Computed values

Within TPSS, trigonal GaBNP in P3m1 (+3.6% equibiaxial strain in (0001)) is found to have a volume of 12.7 Å³ per atom. Within GGA-PBEsol, cubic Nb₃Ni in Pm3̄m is found to have a ρ of 8.834 g/cc, an average distance from each atom to its closest neighbor of 2.820 Å, a unit-cell edge length a of 3.988 Å and a Nb-site bond length averaged over the 12 nearest neighbours of 2.820 Å. Experiment gives it a = 4.11 Å (L1_2, metastable phase). tetragonal B₂NP in P4̄m2 ([001] axis strained by +4.5%, remaining dimensions unchanged) was studied in r²SCAN, where its average distance from each atom to its closest neighbor equals 1.763 Å, its shortest P–neighbor distance in the first coordination shell equals 1.918 Å and its maximum first-shell bond length around phosphorus equals 1.918 Å. Within GGA-PBEsol, GaSb (at 6 GPa) is found to have a Poisson's ratio (Hill) of 0.314, a longitudinal sound velocity v_l (polycrystalline) of 4.494 km/s, an aggregate shear-wave velocity V_S of 2.339 km/s and a Debye temperature from elastic constants of 263.1 K. In experiments on GaSb (F-43m) at ambient pressure, the longitudinal speed of sound is 4.3 km/s, the transverse speed of sound is 2.52 km/s and the Debye temperature is 269 K. In experiments on GaSb (zincblende, F-43m) at ambient pressure, the Poisson's ratio is 0.31.